We ran DFT (LDA) on Eu<sub>3</sub>In<sub>2</sub>P<sub>4</sub> [Pnnm] and found that its μ<sub>spin</sub>(Eu) is 6.68 μB. When EuVO4 [I41/amd] is calculated with optB86b-vdW, the μ<sub>spin</sub>(Eu) is 6.01 μB. We ran LAK on EuMg<sub>2</sub>Sb<sub>2</sub> [P-3m1] and found that its μ<sub>spin</sub>(Eu) is 6.96 μB. We ran optB88-vdW on EuSe<sub>2</sub> [I4/mcm] and found that its μ<sub>spin</sub>(Eu) is 6.72 μB. When EuBiW<sub>2</sub>O<sub>9</sub> [Pnma] is calculated with DFT-r2SCAN, the μ<sub>spin</sub>(Eu) is 5.93 μB. When EuSe (Fm-3m) is measured, the ordered moment is 6.96 μB (NaCl type, for Eu, extrapolated to 0 K). When rocksalt EuSe [Fm-3m] is calculated with revPBE, the μ<sub>spin</sub>(Eu) is 6.82 μB. We ran revPBE+D3 on EuCd<sub>2</sub>P<sub>2</sub> [P-3m1] and found that its μ<sub>spin</sub>(Eu) is 6.74 μB. We ran revPBE+D3 on KEuPSe<sub>4</sub> [P2<sub>1</sub>/m] and found that its μ<sub>spin</sub>(Eu) is 6.75 μB.